Formula, System, Theory, Remark, Result
α-GaN, "arsenic-magnesium pair (As_N–Mg_Ga), charge 0, spin 1/2, about C3v symmetry, nucleus: Ga with 4 N at 1.94 to 1.95 Å, 4.64 Å from the atom with the most spin, mean of 6 alike", DD-PBE0 on HSE06 geometries, -, e²qQ/h for ⁶⁹Ga 2.62 MHz; integrated spin magnetization in the atom's Voronoi volume 0.001 electrons
monoclinic Ga2O3, "tellurium substitutional on oxygen, charge +1, spin 1/2, on the O site with 3 Ga at a mean 1.91 Å, about Cs symmetry, nucleus: Ga with 6 O at 1.94 to 2.10 Å, 4.37 Å from the atom with the most spin, mean of 2 alike", HSE06 hybrid DFT, this charge is never the stable one, e²qQ/h for ⁶⁹Ga 11.5 MHz; ηQ 0.30; integrated spin magnetization in the atom's Voronoi volume 0.004 electrons; s-projected spin magnetization within the atom's PAW sphere 0.001 electrons; Np↑ − Np↓ in the atom's PAW sphere 0.003 electrons; integrated d spin density inside the atomic PAW sphere 0.002 electrons